We ran r2SCAN on a tantalum trialuminide(110) slab (I4/mmm) (Al3Ti-type (D0_22), relaxed 1×1 slab of 16.3 Å, cut across a 1.36 Å interlayer spacing, Al outermost on one side, Ta and Al on the other, Al-only side, Ta site 1.24 Å under the topmost atom) and found that its outward displacement from the bulk site is 0.00 Å, its lateral displacement from the bulk site is 0.00 Å, its Bader charge is -0.85 e and its shortest Ta-Al distance is 2.715 Å.

We ran r2SCAN on a strontium oxide(210) slab (Fm-3m) (16.2 Å slab relaxed with 1×1 in-plane periodicity, cleavage between atomic layers 1.15 Å apart, Sr and O exposed on both faces, at the outermost Sr site) (remark: may depend on the slab's thickness) and found that its outward displacement from the bulk site is -0.07 Å, its lateral displacement from the bulk site is 0.20 Å, its Bader charge is 1.53 e and its shortest Sr-O distance is 2.351 Å.

When an Al1 C1 Ti2(0001) slab (P6_3/mmc) (MAX-phase structure, 27.4 Å slab, relaxed in the 1×1 cell, cut between atomic planes 2.28 Å apart, with Ti outermost on one side and Al on the other, on the side cut with Al outermost, for the outermost Al atom) is calculated with r2SCAN (remark: r2SCAN probably overstates the clean faces' magnetism), the outward displacement from the bulk site is -0.06 Å, the lateral displacement from the bulk site is 0.00 Å, the Bader charge is -0.40 e, the shortest Al-Ti distance is 2.839 Å and the atomic magnetic moment is 0.00 μB.

We ran r2SCAN on the (211) surface of TiC (Fm-3m) (15.9 Å slab, relaxed in the 1×1 cell, a cut that shares one atomic plane's atoms between the two sides, with C outermost on one side and Ti on the other, on the side cut with Ti outermost, for the C atom 0.66 Å below the outermost atom) (remark: may depend on the slab's thickness; r2SCAN probably overstates the clean faces' magnetism; the clean faces are a reconstruction, which may need heat to form) and found that its outward displacement from the bulk site is 0.06 Å, its lateral displacement from the bulk site is 0.01 Å, its Bader charge is -1.84 e, its shortest C-Ti distance is 2.025 Å and its atomic magnetic moment is 0.05 μB.

When a tin disulfide(10-10) slab (P-3m1) (1T, 15.9 Å slab relaxed in the 1×1 in-plane cell, split between atomic planes 1.06 Å apart, S on both outer faces, the Sn atom 1.36 Å deeper than the outermost atom) is calculated with r2SCAN+rVV10, the outward displacement from the bulk site is -0.04 Å, the lateral displacement from the bulk site is 0.29 Å, the Bader charge is 1.60 e and the shortest Sn-S distance is 2.455 Å.

When an Al3 Ni2(01-12) slab (P-3m1) (D5₁₃, relaxed 1×1 cell, 15.9 Å slab, Ni-Al terminated on both surfaces, cut plane between layers 1.83 Å apart, Al located 0.12 Å under the topmost atom) is calculated with r2SCAN (remark: the indices depend on the axes' setting, which may be turned 180° about c from the usual one), the outward displacement from the bulk site is -0.02 Å, the lateral displacement from the bulk site is 0.05 Å, the Bader charge is 1.19 e and the shortest Al-Ni distance is 2.414 Å.

When the step edge parallel to [-111] between (211) terraces of tungsten (Im-3m) (unreconstructed monolayer-high step modeled by a (312) vicinal slab with 6.7 Å terraces, at the W site having 12 neighbors within a radius of 3.28 Å) is calculated with PBEsol, the outward displacement from the bulk site (normal to the vicinal surface) is 0.05 Å, the mean change in its bond lengths from the bulk is -0.5 % and the centre of its occupied d states (relative to the Fermi level) is -2.64 eV.

We ran PBEsol on the open ledge with line direction [11-2] on the (111)-oriented surface of nickel (Fm-3m) (unreconstructed monolayer-high step modeled by a (354) vicinal slab with 9.8 Å terraces, at the Ni site having 8 neighbors within a radius of 2.94 Å) and found that its outward displacement from the bulk site (normal to the vicinal surface) is -0.08 Å, its mean change in its bond lengths from the bulk is -1.2 %, its centre of its occupied d states (relative to the Fermi level) is -1.77 eV and its atomic magnetic moment is 0.72 μB.